First-principles data

compound  case  theory  remark  result
a-GaZnO (Ga:Zn = 2:1)  Ga atom (neighbours O at 1.85, 1.86, 1.99, 2.02 and 2.05 Å; nearest metal Ga at 2.72 Å; 2.43 Å from the defect) at an O vacancy (charge +1; the missing O was bonded to 2 Ga and 1 Zn; nearest metals Ga at 1.9 Å, Zn at 2.3 Å, Ga at 2.4 Å, Ga at 2.9 Å and Ga at 3.3 Å)  LAK on r²SCAN geometries  not checked against measurements; a learned potential made the glass; the isotropic part lacks core polarization; this form is never the stable one in HSE06  ⁶⁹Ga Fermi-contact hyperfine constant 36.5 MHz; smallest-magnitude ⁶⁹Ga A-tensor principal value 33.7 MHz; ⁶⁹Ga hyperfine tensor eigenvalue of second-largest magnitude 33.7 MHz; largest-magnitude principal value of the ⁶⁹Ga hyperfine tensor 42.1 MHz
amorphous phase of In-Ga-Zn-O with 1:3:6 cation stoichiometry  Ga atom (neighbours O at 1.85, 1.88 and 1.90 Å; nearest metal In at 3.06 Å; 2.57 Å from the defect) with the most spin in its sphere at an O vacancy holding one H (charge 0; as H on metal; the missing O was bonded to 2 In, 1 Ga and 1 Zn; nearest metals In at 1.9 Å, Zn at 2.0 Å, Ga at 2.6 Å, In at 2.6 Å and Zn at 3.0 Å)  r2SCAN  not checked against measurements; a learned potential made the glass; this method's Ga and In couplings were 30 to 70% too small in two measured radicals; the isotropic part lacks core polarization; this form is never the stable one in HSE06  ⁶⁹Ga Fermi-contact hyperfine constant 2588 MHz; smallest-magnitude ⁶⁹Ga A-tensor principal value 2514 MHz; ⁶⁹Ga hyperfine tensor eigenvalue of second-largest magnitude 2517 MHz; largest-magnitude principal value of the ⁶⁹Ga hyperfine tensor 2734 MHz
low-density amorphous InGaZnO4 (4.75 g/cm³)  Ga atom (neighbours O at 1.82, 1.84, 1.97 and 2.02 Å; H at 1.95 Å; nearest metal Zn at 2.89 Å; 1.95 Å from the defect) at interstitial H (charge 0; as H on metal; nearest metals Zn at 1.7 Å, Ga at 2.0 Å, Zn at 3.3 Å, Zn at 3.7 Å and In at 3.7 Å)  HSE06 on r²SCAN geometries  a learned potential made the glass; the structure isn't a minimum in HSE06; this method's Ga and In couplings were 30 to 70% too small in two measured radicals; the isotropic part lacks core polarization; this form is never the stable one in HSE06  ⁶⁹Ga Fermi-contact hyperfine constant -144 MHz; smallest-magnitude ⁶⁹Ga A-tensor principal value -131 MHz; ⁶⁹Ga hyperfine tensor eigenvalue of second-largest magnitude -147 MHz; largest-magnitude principal value of the ⁶⁹Ga hyperfine tensor -153 MHz
a-GaZnO (Ga:Zn = 1:1)  Ga atom (neighbours O at 1.88, 1.89, 1.95, 1.99 and 2.00 Å; nearest metal Ga at 3.11 Å; 5.58 Å from the defect) at an O vacancy holding one H (charge 0; as H on metal; the missing O was bonded to 2 Ga and 1 Zn; nearest metals Zn at 1.9 Å, Ga at 1.9 Å, Ga at 2.3 Å, Zn at 3.3 Å and Ga at 3.3 Å)  HSE06 on r²SCAN geometries  not checked against measurements; a learned potential made the glass; this method's Ga and In couplings were 30 to 70% too small in two measured radicals; the isotropic part lacks core polarization; this form is never the stable one in HSE06  ⁶⁹Ga Fermi-contact hyperfine constant -15.8 MHz; smallest-magnitude ⁶⁹Ga A-tensor principal value -15.4 MHz; ⁶⁹Ga hyperfine tensor eigenvalue of second-largest magnitude -15.9 MHz; largest-magnitude principal value of the ⁶⁹Ga hyperfine tensor -16.1 MHz
amorphous phase of In-Ga-Zn-O with 1:2:1 cation stoichiometry  Ga atom (neighbours O at 1.89, 1.90 and 1.93 Å; nearest metal Ga at 2.88 Å; 1.68 Å from the defect) with the most spin in its sphere at an O vacancy (charge +1; the missing O was bonded to 2 Ga and 1 Zn; nearest metals Ga at 1.7 Å, Zn at 2.0 Å, Ga at 2.6 Å, Zn at 3.4 Å and Ga at 3.5 Å)  LAK on r²SCAN geometries  not checked against measurements; a learned potential made the glass; the isotropic part lacks core polarization; this form is never the stable one in HSE06  ⁶⁹Ga Fermi-contact hyperfine constant 3499 MHz; smallest-magnitude ⁶⁹Ga A-tensor principal value 3414 MHz; ⁶⁹Ga hyperfine tensor eigenvalue of second-largest magnitude 3415 MHz; largest-magnitude principal value of the ⁶⁹Ga hyperfine tensor 3668 MHz
amorphous Ga2O3 (a-Ga2O3)  Ga atom (neighbours O at 1.85, 1.90, 1.93, 1.96 and 2.13 Å; nearest metal Ga at 2.78 Å; 4.44 Å from the defect) at an O vacancy (charge +1; the missing O was bonded to 2 Ga; nearest metals Ga at 1.8 Å, Ga at 1.9 Å, Ga at 2.6 Å, Ga at 3.6 Å and Ga at 3.6 Å)  HSE06 on r²SCAN geometries  not checked against measurements; a learned potential made the glass; the structure isn't a minimum in HSE06; this method's Ga and In couplings were 30 to 70% too small in two measured radicals; the isotropic part lacks core polarization; this form is never the stable one in HSE06  ⁶⁹Ga Fermi-contact hyperfine constant 39.9 MHz; smallest-magnitude ⁶⁹Ga A-tensor principal value 38.6 MHz; ⁶⁹Ga hyperfine tensor eigenvalue of second-largest magnitude 39.0 MHz; largest-magnitude principal value of the ⁶⁹Ga hyperfine tensor 41.9 MHz
a-InGaO (In:Ga = 1:5)  Ga atom (neighbours O at 1.81, 1.82 and 1.87 Å; nearest metal Ga at 2.74 Å; 1.84 Å from the defect) at an O vacancy (charge +1; the missing O was bonded to 3 Ga; nearest metals Ga at 1.8 Å, Ga at 2.2 Å, Ga at 2.4 Å, Ga at 3.4 Å and Ga at 3.5 Å)  HSE06 on r²SCAN geometries  not checked against measurements; a learned potential made the glass; this method's Ga and In couplings were 30 to 70% too small in two measured radicals; the isotropic part lacks core polarization; this form is never the stable one in HSE06  ⁶⁹Ga Fermi-contact hyperfine constant 699 MHz; smallest-magnitude ⁶⁹Ga A-tensor principal value 642 MHz; ⁶⁹Ga hyperfine tensor eigenvalue of second-largest magnitude 645 MHz; largest-magnitude principal value of the ⁶⁹Ga hyperfine tensor 810 MHz
a-GaZnO (Ga:Zn = 5:1)  Ga atom (neighbours O at 1.82, 1.82, 1.86 and 1.93 Å; nearest metal Ga at 2.82 Å; 3.41 Å from the defect) at an O vacancy (charge +1; the missing O was bonded to 2 Ga and 2 Zn; nearest metals Ga at 2.0 Å, Ga at 2.1 Å, Zn at 2.5 Å, Zn at 2.7 Å and Ga at 3.1 Å)  HSE06 on r²SCAN geometries  not checked against measurements; a learned potential made the glass; this method's Ga and In couplings were 30 to 70% too small in two measured radicals; the isotropic part lacks core polarization; this form is never the stable one in HSE06  ⁶⁹Ga Fermi-contact hyperfine constant 82.0 MHz; smallest-magnitude ⁶⁹Ga A-tensor principal value 79.0 MHz; ⁶⁹Ga hyperfine tensor eigenvalue of second-largest magnitude 80.0 MHz; largest-magnitude principal value of the ⁶⁹Ga hyperfine tensor 88.0 MHz
amorphous Ga-Zn oxide (Ga:Zn = 1:5)  metal with the most spin at an O vacancy (charge +1)  LAK on r²SCAN geometries  not checked against measurements; a learned potential made the glass; the isotropic part lacks core polarization; such forms are almost never the stable ones; some sites aren't minima in HSE06  isotropic ⁶⁹Ga hyperfine coupling (mean over 16 sites where that is Ga) 1343 MHz; isotropic ⁶⁹Ga hyperfine coupling (lowest of 16 sites where that is Ga) 445 MHz; isotropic ⁶⁹Ga hyperfine coupling (highest of 16 sites where that is Ga) 2098 MHz; scatter (1σ) of the isotropic ⁶⁹Ga hyperfine coupling (over 16 sites where that is Ga) 535 MHz
amorphous phase of In-Ga-Zn-O with 1:4:1 cation stoichiometry  Ga atom (neighbours O at 1.79, 1.83 and 1.89 Å; H at 1.65 Å; nearest metal Ga at 3.17 Å; 1.65 Å from the defect) at an O vacancy holding one H (charge 0; as H on metal; the missing O was bonded to 2 Ga and 1 Zn; nearest metals Ga at 1.7 Å, Ga at 2.0 Å, Zn at 2.2 Å, Ga at 3.3 Å and Ga at 3.3 Å)  LAK on r²SCAN geometries  not checked against measurements; a learned potential made the glass; it may ionize in a larger cell; the isotropic part lacks core polarization; this form is never the stable one in HSE06  ⁶⁹Ga Fermi-contact hyperfine constant 705 MHz; smallest-magnitude ⁶⁹Ga A-tensor principal value 668 MHz; ⁶⁹Ga hyperfine tensor eigenvalue of second-largest magnitude 671 MHz; largest-magnitude principal value of the ⁶⁹Ga hyperfine tensor 777 MHz
amorphous phase of In-Ga-Zn-O with 1:3:2 cation stoichiometry  Ga atom (neighbours O at 1.79, 1.82, 1.85 and 1.89 Å; nearest metal Ga at 3.08 Å; 3.15 Å from the defect) at interstitial H (charge 0; as H on metal; nearest metals Zn at 1.8 Å, Ga at 2.4 Å, Ga at 2.6 Å, Ga at 3.1 Å and Ga at 3.3 Å)  LAK on r²SCAN geometries  a learned potential made the glass; the isotropic part lacks core polarization; this form is never the stable one in HSE06  ⁶⁹Ga Fermi-contact hyperfine constant -31.5 MHz; smallest-magnitude ⁶⁹Ga A-tensor principal value -29.5 MHz; ⁶⁹Ga hyperfine tensor eigenvalue of second-largest magnitude -32.2 MHz; largest-magnitude principal value of the ⁶⁹Ga hyperfine tensor -32.8 MHz
a-InGaO (In:Ga = 2:1)  Ga atom (neighbours O at 1.85, 1.90, 1.93, 1.94 and 2.02 Å; nearest metal In at 3.02 Å; 2.66 Å from the defect) at interstitial H (charge 0; as H on metal; nearest metals In at 2.1 Å, Ga at 2.7 Å, In at 2.8 Å, In at 3.2 Å and Ga at 3.2 Å)  LAK on r²SCAN geometries  a learned potential made the glass; the structure isn't a minimum in HSE06; the isotropic part lacks core polarization; this form is never the stable one in HSE06  ⁶⁹Ga Fermi-contact hyperfine constant -45.1 MHz; smallest-magnitude ⁶⁹Ga A-tensor principal value -43.4 MHz; ⁶⁹Ga hyperfine tensor eigenvalue of second-largest magnitude -44.7 MHz; largest-magnitude principal value of the ⁶⁹Ga hyperfine tensor -47.3 MHz